Simulation summary

Crystal, Space group, System, Theory, Calculated energy band gap [eV]
LiHfRhPb, F-43m, -, DFT (LDA), 1.33
ordered GaSe0.5S1.5, P1, -, DFT-PBEsol, 0.96
ordered Ga0.5Al0.5BN2, Pm, (010) in-plane biaxial strain of +1.5%, DFT-HSE06, 5.00
ordered Hg0.2Mg0.8S0.2Se0.8, R3m, -, DFT-HSE06, 1.70